HISS predicts that interstitial O in amorphous In-Ga-Zn oxide (In:Ga:Zn = 2:3:1) (at a site where it rests at charge 0 as a peroxide ion, with O bonded to In at 2.12 Å, In at 2.19 Å, and O bonded to Ga at 2.00 Å, Ga at 2.03 Å) (remark: a learned potential made the glass; not checked against measurements, and a related check on crystals missed; a single hole may be bound too weakly; one site in one model) has a (0/1-) charge transition level below the CBM of 1.44 eV, a (1-/2-) charge transition level below the CBM of 2.00 eV, a (0/1-) charge transition level above the VBM of 2.21 eV and a (1-/2-) charge transition level above the VBM of 1.66 eV.
r2SCAN-D4//ωB97X-D3(BJ) predicts that the gas-phase dissociative ionization e⁻ + TaCl4(acac) → TaCl3(acac)⁺ + Cl + 2 e⁻ (acac: acetylacetonato) (remark: not checked against measurements) has a minimum energy thermochemically required for the reaction at 0 K of 9.99 eV.
r2SCAN+rVV10 predicts that TiI4(ads) on clean Rh(111) (non-dissociative adsorption, θ = 1.01 nm⁻²) (remark: partly dissociated, with a bond stretched by over 18%; at best metastable, as a reacted form is lower in r2SCAN+rVV10) has a surface distortion energy of 0.26 eV, an E(adsorbate in adsorbed geometry) − E(relaxed free adsorbate) of 4.77 eV, an interaction energy of the strained adsorbate and surface in the distortion/interaction analysis of -10.95 eV, a nonlocal dispersion contribution to the adsorption energy of -1.34 eV, a change in vibrational zero-point energy (ZPE) due to adsorption of 0.00 eV and an ω_max of the adsorbate (harmonic) of 308 cm⁻¹.
ωB97M-V/C-PCM//B3LYP-D4 gives the aqueous cleavage of the V-O bond of VO(OH)2-OVO(OH)2 (a cluster model of V2O5) by F⁻ (3 further explicit waters, etchant at 1 mol/L, a path on which the metal first binds the new group) (remark: this method missed its lab check; the metal has fewer neighbors than in many solids, so may react far more easily than its film; the metal may hold too few waters; ωB97M-V's barriers on metals are below measured ones; forms with a further bridge, which can be much lower, were left out) a Gibbs free energy barrier at 25 °C (largest rise from the reactants or any preceding minimum) of 32.5 kJ/mol and a decadic logarithm of the Eyring–Polanyi rate per bond in s⁻¹ at 25 °C with etchant at 1 mol dm⁻³ of 7.1.
r2SCAN with HSE06 band edges gives a cobalt substitutional on aluminum (CoAl) in aluminium nitride (AlN) (remark: a charge may not be stable; this method missed its lab check) a q_min (lowest stable charge state) of -2 e.
scalar-relativistic CCSD(T) predicts that a pair of neutral Rb and Tc atoms in vacuum (lowest-energy state found, zero impact parameter, as a function of c.m. collision energy) (remark: not checked against measurements) has a r_min at 3 eV of 2.010 Å, a r_min at 10 eV of 1.702 Å, a r_min at 30 eV of 1.443 Å, a r_min at 100 eV of 1.153 Å, a r_min at 300 eV of 0.907 Å and a r_min at 1000 eV of 0.650 Å.
LAK on r2SCAN geometries predicts that an In atom (bonded to 5 O; 3.91 Å from the defect) at an O vacancy (charge 0; the missing O was bonded to 1 In, 2 Ga and 1 Zn; nearest metals Ga at 1.5 Å, Ga at 1.7 Å, Zn at 2.2 Å, In at 2.4 Å and Ga at 3.5 Å) in a-InGaZnO4 (remark: such values missed their lab check, which had only other elements; a learned potential made the glass) has a ¹¹⁵In NMR quadrupolar coupling parameter C_Q of 92 MHz.
r2SCAN ΔSCF on HSE06 geometries gives a Si atom (bonded to 1 O at 1.88 Å and 3 Si at 2.34 to 2.37 Å; 2.5 Å from the defect's centre; 0.8 Å into the Si from the interface) at interstitial H (charge +1; 1.3 Å into the amorphous SiO2 from the interface) in a stack of SiO2 on Si(110) (remark: atoms' shifts narrowly missed their lab check; one small model of the interface; the frozen core made Si's shifts 12% too large in test molecules) a ΔEB(Si 2p) referenced to the mean EB inside the Si without the defect of 1.55 eV.
GGA-PBEsol predicts that (0001) cleavage through a layer of substitutional Cd on Co sites in cobalt metal (Co) (P6_3/mmc, #194) (Γ_Cd = 4.78 nm⁻² (1 per 4 primitive 2D cells), cell charge q = 0, cleaved between atomic planes spaced by 1.98 Å) has a largest local moment μ_max for a cleavage gap opened by 2.2 Å without relaxation of 1.78 μ_B and a max. atomic magnetic moment (rigid cleavage, fully separated) of 1.77 μ_B.
r²SCAN predicts that a Ga atom (bonded to 4 O; 3.85 Å from the defect) at an O vacancy holding two H (charge +2; as one H on metal and a hydroxyl; the missing O was bonded to 2 In, 1 Ga and 1 Zn; nearest metals Zn at 2.0 Å, Ga at 2.1 Å, In at 2.5 Å, In at 2.9 Å and Ga at 3.2 Å) in a-In–Ga–Zn–O with cation ratio In:Ga:Zn = 1:2:1 (remark: such values missed their lab check; a learned potential made the glass; the sign means little, as η is near 1) has a ⁷¹Ga quadrupole coupling constant (C_Q) of 17.6 MHz and an EFG asymmetry parameter η of 0.90.
HSE gives a carbon substitutional on magnesium (CMg) in magnesium monoxide (MgO) a no-phonon line energy for electron trapping by the defect in charge state +2 of 3.39 eV, a dFC (electron capture, initial charge state +2) of 2.19 eV, an avg. phonon energy (e⁻ capture at q = +2) of 90 meV, a Huang–Rhys factor S (lower bound, electron capture, q = +2) of 24.3, a classical ΔEb for nonradiative electron capture at charge +2 of 0.16 eV and a luminescence band maximum for radiative capture of an electron by the defect with charge +2 of 1.19 eV.
rev-vdW-DF2 predicts that Ta(CH3CH(CH2)CH3)Cl4* dissociation to TaCl4* and CH3CH(CH2)CH3* on Al-terminated Al3Ta(110) (remark: this method puts whole depositions too far uphill; the program warned about an electronic state) has an energy of reaction with all species adsorbed separately of -1.00 eV.